{"compound": "diamond cubic Si", "space_group": "Fd3̄m", "system": "complex formed by a substitutional nitrogen dopant and a substitutional sulfur dopant, charge 0, spin 1/2, about C3v symmetry, nucleus: Si with 4 Si at 2.35 to 2.38 Å, 3.8 Å from the atom with the most spin, mean of 6 alike", "method": "HSE", "remark": "the cell is far too small for this state; sensitive to the k-mesh; the isotropic part lacks core polarization", "smallest-magnitude principal value of the ²⁹Si hyperfine tensor [MHz]": -13.7, "intermediate-magnitude principal value of the ²⁹Si hyperfine tensor [MHz]": -14.6, "silicon-29 hyperfine interaction along the principal axis of strongest coupling [MHz]": -16.1}
{"compound": "zircon-type O₄SiZr", "system": "complex formed by a substitutional fluorine impurity at the oxygen site and a substitutional nitrogen impurity at the oxygen site, charge -1, spin 1/2, about Cs symmetry, nucleus: Si with 4 O at 1.61 to 1.63 Å, 3.67 Å from the atom with the most spin, mean of 2 alike", "method": "HSE", "remark": "this charge is never the stable one; the isotropic part lacks core polarization", "smallest-magnitude principal value of the ²⁹Si hyperfine tensor [MHz]": 0.03, "intermediate-magnitude principal value of the ²⁹Si hyperfine tensor [MHz]": 0.79, "silicon-29 hyperfine interaction along the principal axis of strongest coupling [MHz]": -1.40}
{"compound": "4H-CSi", "system": "complex formed by a substitutional magnesium impurity at the silicon site and antisite silicon on the carbon sublattice, 4H polytype, charge +3, spin 1/2, on the quasi-cubic site of C and the quasi-cubic site of Si, about Cs symmetry, nucleus: Si with 4 C at 1.88 to 1.93 Å, 2.93 Å from the atom with the most spin", "method": "HSE", "remark": "the isotropic part lacks core polarization", "smallest-magnitude principal value of the ²⁹Si hyperfine tensor [MHz]": -18.5, "intermediate-magnitude principal value of the ²⁹Si hyperfine tensor [MHz]": -19.2, "silicon-29 hyperfine interaction along the principal axis of strongest coupling [MHz]": -24.5}
{"compound": "β-N₄Si₃", "system": "complex formed by a substitutional aluminum impurity at the silicon site and antisite silicon on the nitrogen sublattice, charge +1, spin 1/2, on the N site with 3 Si at a mean 1.73 Å, about C1 symmetry, nucleus: Si with 3 N at 1.71 to 1.73 Å and 1 Si at 2.21 Å, 2.21 Å from the atom with the most spin", "method": "HSE", "remark": "this charge is never the stable one; the isotropic part lacks core polarization", "smallest-magnitude principal value of the ²⁹Si hyperfine tensor [MHz]": -18.6, "intermediate-magnitude principal value of the ²⁹Si hyperfine tensor [MHz]": -19.7, "silicon-29 hyperfine interaction along the principal axis of strongest coupling [MHz]": -32.9}
{"compound": "alpha-quartz O₂Si", "system": "complex formed by a substitutional boron impurity at the silicon site and sodium in an interstitial position, charge +1, spin 1/2, about C1 symmetry, nucleus: Si with 4 O at 1.61 to 1.62 Å, 3.82 Å from the atom with the most spin", "method": "HSE", "remark": "not fully relaxed; the isotropic part lacks core polarization", "smallest-magnitude principal value of the ²⁹Si hyperfine tensor [MHz]": 0.57, "intermediate-magnitude principal value of the ²⁹Si hyperfine tensor [MHz]": 1.90, "silicon-29 hyperfine interaction along the principal axis of strongest coupling [MHz]": 2.12}
{"compound": "sinoite (N₂OSi₂)", "system": "complex formed by a substitutional aluminum impurity at the silicon site and a substitutional aluminum impurity at the silicon site, charge 0, spin 1, about C1 symmetry, nucleus: Si with 1 O at 1.61 Å and 3 N at 1.70 to 1.76 Å, 4.35 Å from the atom with the most spin", "method": "HSE", "remark": "the isotropic part lacks core polarization", "smallest-magnitude principal value of the ²⁹Si hyperfine tensor [MHz]": 12.2, "intermediate-magnitude principal value of the ²⁹Si hyperfine tensor [MHz]": 12.5, "silicon-29 hyperfine interaction along the principal axis of strongest coupling [MHz]": 12.6}
{"compound": "HfSiO4", "space_group": "I41/amd", "system": "P on Si's site next to Ti on Hf's site, charge -2, spin 1/2, about C1 symmetry, nucleus: Si with 4 O at 1.62 to 1.63 Å, 3.46 Å from the atom with the most spin", "method": "HSE", "remark": "the isotropic part lacks core polarization", "smallest-magnitude principal value of the ²⁹Si hyperfine tensor [MHz]": -5.38, "intermediate-magnitude principal value of the ²⁹Si hyperfine tensor [MHz]": -5.46, "silicon-29 hyperfine interaction along the principal axis of strongest coupling [MHz]": -7.42}
{"compound": "alpha-Al₂O₃", "space_group": "R3̄c", "system": "complex formed by a substitutional silicon impurity at the aluminum site and an oxygen interstitial, charge 0, spin 1/2, about C1 symmetry, nucleus: Si with 6 O at 1.70 to 1.95 Å, part of the defect, 3.72 Å from the atom with the most spin", "method": "HSE", "remark": "this charge is never the stable one; the isotropic part lacks core polarization", "smallest-magnitude principal value of the ²⁹Si hyperfine tensor [MHz]": -12.4, "intermediate-magnitude principal value of the ²⁹Si hyperfine tensor [MHz]": -12.4, "silicon-29 hyperfine interaction along the principal axis of strongest coupling [MHz]": -16.0}
{"compound": "ferroelectric orthorhombic HfO₂", "system": "complex formed by a substitutional silicon impurity at the hafnium site and a substitutional silicon impurity at the hafnium site, charge -1, spin 1/2, about C1 symmetry, nucleus: Si with 3 O at 1.65 to 1.69 Å, part of the defect and with the most spin", "method": "HSE", "remark": "this charge is never the stable one; the electron may be partly the host's own; the isotropic part lacks core polarization", "smallest-magnitude principal value of the ²⁹Si hyperfine tensor [MHz]": -1452, "intermediate-magnitude principal value of the ²⁹Si hyperfine tensor [MHz]": -1453, "silicon-29 hyperfine interaction along the principal axis of strongest coupling [MHz]": -1634}
{"compound": "diamond (C)", "system": "complex formed by a substitutional silicon dopant and a carbon interstitial, charge +1, spin 1/2, about Cs symmetry, nucleus: Si with 4 C at 1.74 to 1.78 Å, part of the defect, 2.33 Å from the atom with the most spin", "method": "HSE", "remark": "the isotropic part lacks core polarization", "smallest-magnitude principal value of the ²⁹Si hyperfine tensor [MHz]": 0.89, "intermediate-magnitude principal value of the ²⁹Si hyperfine tensor [MHz]": -2.06, "silicon-29 hyperfine interaction along the principal axis of strongest coupling [MHz]": 2.84}